elementary step CHCCH* → CHC* + CH* on NiSi(111) (Ni/Si termination) precovered with 13.0 O per nm², surface cell area 1.16 nm² | optB88-vdW//rev-vdW-DF2 (remark: the same calculation in rev-vdW-DF2 missed its lab check on clean surfaces' barriers; the surface itself rearranges; the layer rearranges into a lower form than its reference; the layer has a lower arrangement that the search missed; the barrier may be too high, as the path starts above the reactants' lowest state; counts from the reactant's rearranged layer; the top may be too high, as its layer is in a higher form than the reactant's; may include a further rebuilding of the surface) | activation barrier from the adsorbed reactant 2.45 eV
the reaction CH3OH* → CH3* + OH* on Mo(321) precovered with 6.3 Br per nm², 1.11 nm² cell | r2SCAN+rVV10//rev-vdW-DF2 (remark: the same calculation in rev-vdW-DF2 missed its lab check on clean surfaces' barriers; a structure isn't fully relaxed; the layer rearranges into a higher form than its reference, and a lower one may exist; a lower path, on which other bonds change too, may exist) | activation barrier from the adsorbed reactant 0.89 eV | reverse activation barrier from the separately adsorbed products 2.53 eV | energy of the transition state less that on the clean surface, both relative to the gas 0.37 eV
reaction Ir(C2H4)2(Cp)* → Ir(C2H4)2* + (Cp)* on Ir(111) precovered with 1.2 (Cp) per nm², surface cell area 1.61 nm² | optB88-vdW//rev-vdW-DF2 (remark: the same calculation in rev-vdW-DF2 missed its lab check on clean surfaces' barriers; DFT didn't follow the whole path) | activation barrier from the adsorbed reactant 1.08 eV
the reaction RhCl(PF3)* → RhCl* + PF3* on Rh(100) | optB88-vdW//rev-vdW-DF2 (remark: the same calculation in rev-vdW-DF2 missed its lab check; an earlier saddle may be higher) | activation barrier from the adsorbed reactant 0.14 eV
surface dissociation step CH3CCH* + * → CH2CCH* + H* on Al/Ru-terminated RuAl(110) | optB88-vdW//rev-vdW-DF2 (remark: the same calculation in rev-vdW-DF2 missed its lab check) | activation barrier from the adsorbed reactant 0.96 eV | energy of the transition state relative to the gas-phase reactant -1.94 eV
reaction Cu(hfac)(cod)* → Cu(cyclo[CH2CH2CHCHCH2CHCHCH])(hfac)* + H* on Al-terminated θ-CuAl2(001) precovered with 1.6 hfac per nm², 1.83 nm² cell, cod: 1,5-cyclooctadiene, hfac: hexafluoroacetylacetonate | RPBE//rev-vdW-DF2 (remark: the surface itself rearranges; the layer rearranges into a higher form than its reference, and a lower one may exist; an adsorbed state may be short-lived; it may split as it lands; the barrier may be far too high, as the path may not begin at the reactant's lowest pose; the barrier may be too low, as DFT didn't follow the whole path; the reactant is unbound in this method, so this means little) | activation barrier from the adsorbed reactant 1.62 eV
the reaction SiH2Cl2* → SiH2Cl* + Cl* on Si-terminated TaSi2(10-12) precovered with 7.9 Br per nm², 1.53 nm² cell | RPBE//rev-vdW-DF2 (remark: the surface itself rearranges; an adsorbed state may be short-lived; it may split as it lands; the layer has a lower arrangement that the search missed; the layer rearranges into a higher form than its reference, and a lower one may exist; may include a further rebuilding of the surface; only an estimate, as no saddle converged; the reactant is unbound in this method, so this means little) | activation barrier from the adsorbed reactant 3.49 eV
Al(CH3)2I* → Al(CH3)2* + I* on η2-CuAl(001) (Al/Cu-terminated, axis convention b < c < a) | RPBE//rev-vdW-DF2 | activation barrier from the adsorbed reactant 0.39 eV | energy of the transition state relative to the gas-phase reactant -0.38 eV